DFT results

BaIn2Bi (space group P4/mmm, No. 123) by r²SCAN+rVV10 => resistivity–mean free path product along the worst axis 16.2 ×10⁻¹⁶ Ω m²
Tl2Ce2US6 (space group C2/m) by r²SCAN+rVV10 => E_f -1.7 eV per atom
FeRh5Ga4 (space group P4/mmm, No. 123) by DFT (r2SCAN) => shear modulus G 82.1 GPa, elastic modulus 218 GPa, Poisson coefficient 0.33, density ρ 10.5 g cm⁻³, bulk modulus (K) 212 GPa, Ranganathan–Ostoja-Starzewski anisotropy index 0.11
ScZr2ZnN (space group P4/mmm) by DFT (r2SCAN) => absorptive part of the interband relative permittivity at 0.5 eV 1.5, absorptive part of the interband relative permittivity at 0.75 eV 4.7, absorptive part of the interband relative permittivity at 1 eV 14, absorptive part of the interband relative permittivity at 1.25 eV 24, absorptive part of the interband relative permittivity at 1.5 eV 20, absorptive part of the interband relative permittivity at 2 eV 20
ordered Mg0.25Zn0.75S (space group Pm, No. 6) by DFT (r2SCAN) => average atomic basin volume of magnesium from Bader analysis 6.2 Å3, average atomic basin volume of zinc from Bader analysis 13.3 Å3, average atomic basin volume of sulfur from Bader analysis 29.2 Å3
Sr2YZrO6 (space group P2_1/c, No. 14) by DFT (r2SCAN) => bulk modulus K 127 GPa
Mn4FeZnN2 (space group P-6m2, No. 187) by DFT (r2SCAN) => nearest-neighbour Mn–N distance 2.01 Å, nearest-neighbour Mn–Fe distance 2.62 Å, nearest-neighbour Mn–Zn distance 2.70 Å
rubidium (space group I4_1/amd, No. 141) by DFT (r2SCAN) => absorptive part of the interband relative permittivity at 3 eV 0.10, absorptive part of the interband relative permittivity at 5 eV 0.17
Ti8ZnC4 (space group C2/m) by DFT (r2SCAN) => average partial charge on titanium by Bader partitioning 1.29 e, average partial charge on zinc by Bader partitioning -1.24 e, average partial charge on carbon by Bader partitioning -2.26 e
LaYIn6 (space group P-6m2) by DFT (r2SCAN) => number of 5s electrons per indium atom in filled states 1.1, barycentre of the filled part of the In 5s band referenced to the Fermi energy -5.34 eV, number of 5p electrons per indium atom in filled states 1.9, barycentre of the filled part of the In 5p band referenced to the Fermi energy -2.95 eV
BaCu2Ge2 (space group I4/mmm, No. 139) by DFT (r2SCAN) => real part of the relative permittivity at 633 nm 3.3, absorptive part ε2 of the complex permittivity for 633 nm light 16
Zr6CoIn2 (space group P-62m, No. 189) by DFT (r2SCAN) => m(Co) 0.10 μ_B
Rb4LaU3Te8 (space group R-3m, No. 166) by r²SCAN+rVV10 => mean atomic volume 39 A^3/atom
LaY3Ag4 (space group P4/mmm) by DFT (r2SCAN) => La 5d projected DOS at the Fermi level (states/eV per La atom) 1.16, La 4f projected DOS at the Fermi level (states/eV per La atom) 0.11, Y 4d projected DOS at the Fermi level (states/eV per Y atom) 0.80, Ag 4d projected DOS at the Fermi level (states/eV per Ag atom) 0.059
DyPtAl (space group Pnma) by DFT (r2SCAN) => intraband plasma frequency 3.57 eV, vF,rms 4.60 ×10⁵ m/s, resistivity–mean free path product (ρλ) 19.8 ×10⁻¹⁶ Ω m², minimum plasma frequency 2.84 eV, maximum Drude plasma frequency 3.91 eV, product of resistivity and electron mean free path along the most favourable axis 17.0 ×10⁻¹⁶ Ω m²
gadolinium pyrogermanate (space group P1, No. 1) by DFT (r2SCAN) => elastic constant C45 1.9 GPa, elastic constant C46 -2.5 GPa, elastic constant C56 -10.1 GPa